Computed values

Formula & Space group & Case & Method & Remark & Result \\
\hline
LaCoGa$_6$ & #123 & neutral Ga monovacancy (next to 2 Co and 3 Ga), 32-atom supercell & r²SCAN & - & average outward relaxation of the first-neighbor shell around the defect -0.156 Å; maximum host-atom displacement 0.569 Å \\
LaPrNi$_4$In$_2$ & #12 & - & MACE-MPA-0 (machine-learned potential) & - & G$_{Hill}$ 29.68 GPa; Young's modulus (Voigt–Reuss–Hill average) 78.11 GPa; highest phonon frequency at q = 0 for the cell used in the calculation 211.3 cm⁻¹; alloy formation enthalpy from the Pmma parent compounds PrNi$_2$In and LaNi$_2$In -0.361 meV/atom; isotropic Poisson ratio (VRH) 0.316; polycrystalline longitudinal elastic wave velocity v$_l$ 3.719 km/s \\
BeGeAs2 & I-42d & - & r²SCAN & - & theoretical VBM–CBM gap 0.92 eV \\
Au$_5$Ag$_4$Ge & #123 & (101) facet, 5.7 Å thick & MS-B86bl & doubtful: it includes the strain energy of another functional's geometry & γ$_{surf}$ 0.73 J m⁻² \\